Simulation summary

Q: What does hybrid DFT (HSE06) give for the $\mathrm{Sr_{Hf}}$–$\mathrm{Cu_{i}}$ complex in monoclinic hafnium oxide (space group P2$_{1}$/c) (charge +2, spin 1/2, about C1 symmetry, nucleus: Sr with 7 O at 2.28 to 2.53 Å, part of the defect, 2.37 Å from the atom with the most spin) (remark: the isotropic part lacks core polarization)?
A: The isotropic HFC of ⁸⁷Sr is -17.8 MHz and the ⁸⁷Sr anisotropic hyperfine coupling b (A∥ = a + 2b) is -5.68 MHz.

Task: estimate the PBEsol on HSE06 geometries result for F on O's site next to La on Hf's site in HfZrO4 (space group Pc) (polar orthorhombic phase, Hf and Zr in alternate (001) planes, charge -1, spin 1/2, on the O site with 1 Hf and 2 Zr at a mean 2.11 Å, about C1 symmetry).
Answer: summed spin population Σρ(F) 0.01 electrons, summed spin population Σρ(Hf) 0.17 electrons, summed spin population Σρ(La) 0.01 electrons, summed spin population Σρ(O) 0.32 electrons and summed spin population Σρ(Zr) 0.49 electrons

Task: estimate the r²SCAN on HSE06 geometries result for the $\mathrm{Al_{Si}}$–$\mathrm{Si_{Hf}}$ complex in hafnium silicate (HfSiO$_{4}$) (space group I4$_{1}$/amd) (charge -2, spin 1/2, about C1 symmetry, nucleus: O with 1 Si at 1.60 Å and 1 Hf at 2.14 Å, 2.42 Å from the atom with the most spin) (remark: in a test radical the isotropic part was over 25% off the all-electron value).
Answer: ¹⁷O A$_{iso}$ -96.5 MHz and axial component of the ¹⁷O hyperfine tensor, (A∥ − A$_{iso}$)/2 -7.45 MHz

Q: What does PW6B95-D3(BJ)//ωB97X-D3(BJ) give for the ligand-exchange reaction SiH$_{2}$(CH$_{3}$)[N(CH$_{3}$)$_{2}$] + SiH$_{4}$ → SiH$_{3}$N(CH$_{3}$)$_{2}$ + SiH$_{3}$CH$_{3}$ in the gas phase (remark: not checked against measurements)?
A: The singlet TS enthalpy relative to isolated reactants (T = 298 K) is 243.1 kJ/mol.

Q: What does G0W0@ωB97X-D3(BJ)//ωB97X-D3(BJ) give for gaseous Cu(thd) (name: (2,2,6,6-tetramethyl-3,5-heptanedionato)copper) (remark: not checked against measurements)?
A: The ionization energy of occupied level 7, counted from the highest, degenerate levels grouped is 10.7 eV, the ionization energy of occupied level 8, counted from the highest, degenerate levels grouped is 11.6 eV, the ionization energy of occupied level 9, counted from the highest, degenerate levels grouped is 11.7 eV, the ionization energy of occupied level 10, counted from the highest, degenerate levels grouped is 12.6 eV, the ionization energy of occupied level 11, counted from the highest, degenerate levels grouped is 12.7 eV and the ionization energy of occupied level 12, counted from the highest, degenerate levels grouped is 13.0 eV.

Task: estimate the RPBE on r²SCAN geometries result for interstitial Li diffusion in Ti$_{2}$AlN (space group P6$_{3}$/mmc) (remark: not checked against measurements; a structure wasn't relaxed in its final electronic state).
Answer: barrier to migration parallel to the (001) plane 0.50 eV, upper bound on the 3D migration barrier 3.85 eV and dissolution energy of Li at the rate-limiting saddle point (reference: bulk lithium) 2.39 eV

Q: What does DD-PBE0 on HSE06 geometries give for the $\mathrm{Cu_{Ge}}$ defect in diamond-cubic germanium (at the measured lattice, charge -2, spin 1/2, about Cs symmetry, nucleus: Ge with 4 Ge at 2.45 to 2.46 Å, 4.1 Å from the atom with the most spin, mean of 2 alike) (remark: probably depends on the cell's size; sensitive to the k-mesh; the isotropic part lacks core polarization)?
A: The isotropic ⁷³Ge hyperfine constant is -5.70 MHz and the ⁷³Ge anisotropic hf coupling A$_{aniso}$ (A∥ = A$_{iso}$ + 2A_aniso) is -1.77 MHz.

Q: What does DFT (r2SCAN) give for interstitial H near the interface of nitrided SiO2 on Si(110) (9.4 Å into the Si from interface 1, bonded to 2 Si at charge +1, bonded to 1 Si at charge -1) (remark: one site in one model; a metastable level in HSE06; the same calculation in HSE06 missed its lab check)?
A: The ε(+1/0) − E$_{VBM}$, Si is 0.61 eV.

Task: estimate the DFT (PBEsol) result for a single layer of NbOI$_{2}$-structured NbOClI with Cl and I alternating on the bridging sites and the metal atoms paired across Cl (in a form with the cell's two metals shifted opposite ways, on its own relaxed lattice) (remark: not checked against measurements).
Answer: total energy minus that of the polar form 1.21 meV per 8-atom cell

Q: What does B3LYP-D4/C-PCM give for the cleavage of the Al–O bond by H₃PO₄ in water for the AlCl₂(H₂O)-OAl(OH)₂(H₂O) cluster model of Al₂O₃ (microsolvated by 3 extra waters, 1 mol/L etchant, metal binds the entering ligand first) (remark: this method missed its lab check; the metal has fewer neighbors than in many solids, so may react far more easily than its film; the metal may hold too few waters; ωB97M-V's barriers on metals are below measured ones; forms with a further bridge, which can be much lower, were left out)?
A: The Gibbs free energy increase at 25 °C between the two points that define the ωB97M-V barrier is 34.4 kJ/mol.

Task: estimate the ωB97M-V/SMD//B3LYP-D4 result for the fifth transition state in the aqueous cleavage of the Si-N bond of Si(NH2)2(OH)-NHSiH3 (a cluster model of silicon nitride) by H3PO4 (4 further explicit waters, etchant at 1 mol/L, associative path; at this point: 2 H transfers).
Answer: Wiberg bond index of the Si–N bond to the leaving group 0.57, central Si atomic charge (IAO) 1.75 e and charge of the departing N atom in the intrinsic atomic orbital basis -1.09 e

Task: estimate the PBEsol (partly with r²SCAN force constants) + T-matrix and Boltzmann transport result for the $\mathrm{Fe_{i}}$ defect in c-boron arsenide (charge +1, 3 unpaired electrons, no free-carrier scattering, 1e20 defects/cm³, 300 K, relaxation-time approximation) (remark: the same calculation in r2SCAN missed its lab check on dopants that give free carriers; leaves out scattering by the defect's spin or reorientation; rough, as its electronic state depends on the k-points; sensitive to a small gap between the defect's levels).
Answer: ν at 50% cumulative κ$_{L}$ 2.0 THz and mean free path below which phonons carry 50% of the heat 680 nm